| Crystal | Symmetry | System | Functional | Remark | Result |
|---|---|---|---|---|---|
| orthorhombic RaAg<sub>2</sub>Cl<sub>6</sub> | No. 71 | - | HSEsol | doubtful: it relaxed to a cell whose proportions differ from the given one's by over 8% | atomic volume 26.9 A^3/atom |
| trigonal ZrTiSe<sub>2</sub>Te<sub>2</sub> | No. 156 | uniaxial strain ∥ [11-20]: -1% | rVV10 | - | density of states N(E) averaged over approximately E<sub>F</sub> ± 0.2 eV 0.364 states/eV per atom; energy relative to the unstrained structure 0.545 meV per atom; axial stress under uniaxial loading (tensile positive) -0.691 GPa |